SnNi2Er6(100) [#71], no spin | DFT (r2SCAN) | E_vac − EF: 2.93 eV
ZnNi2O5(20-1) [#12] | DFT (r2SCAN) | E_vac − EF: 5.87 eV
MnAu5 [Pmmn], (021) surface | DFT (r2SCAN) | E_vac − EF: 4.78 eV
Be2Co(011) [#63], no spin | DFT (r2SCAN) | E_vac − EF: 4.67 eV
V2CAs MAX phase(0001) | DFT (r2SCAN) | E_vac − EF: 5.46 eV
Fe13Si2(1-21) [#2] | DFT (r2SCAN) | E_vac − EF: 4.77 eV
NdCuAg [C2/m], (11-2) surface | DFT (r2SCAN) | E_vac − EF: 3.46 eV
MgB9N(10-11) [#166] | DFT (r2SCAN) | E_vac − EF: 4.85 eV
In2IrLa(130) [#63] | DFT-PBEsol | E_vac − EF: 3.83 eV
TiTe3 [P21/m], (101) surface | r2SCAN+rVV10 | E_vac − EF: 4.66 eV
Cu3BaSe3(010) [#71] | DFT (r2SCAN) | E_vac − EF: 5.33 eV
Zr7Hf(101) [#71] | DFT (r2SCAN) | E_vac − EF: 3.41 eV
Mn3CoSi [P213], (210) surface | DFT (r2SCAN) | E_vac − EF: 4.19 eV
NbW4 [R-3m], (11-20) surface | DFT (r2SCAN) | E_vac − EF: 4.69 eV
A15 V3Sb(111) | DFT (r2SCAN) | E_vac − EF: 4.03 eV
TiSc4N5(31-2) [#12] | DFT (r2SCAN) | E_vac − EF: 2.55 eV
DyAl2Ge2 [P-3m1], (10-12) surface | DFT (r2SCAN) | E_vac − EF: 4.19 eV
half-Heusler PdMgSb(110) [#216] | DFT-PBEsol | E_vac − EF: 4.44 eV
Fe2Co3Ga [P-3m1], (10-12) surface | DFT (r2SCAN) | E_vac − EF: 4.79 eV
CaNiIn2 [Cmcm], (041) surface, no spin | DFT (r2SCAN) | E_vac − EF: 3.49 eV
HgTi(100) [#123] | DFT (r2SCAN) | E_vac − EF: 4.13 eV
Nb8Os [I4/mmm], (332) surface | DFT (r2SCAN) | E_vac − EF: 3.79 eV
GaBaGe(10-13) [#194] | r2SCAN+rVV10 | E_vac − EF: 3.13 eV
GaTi3C(011) [#63] | DFT (r2SCAN) | E_vac − EF: 3.80 eV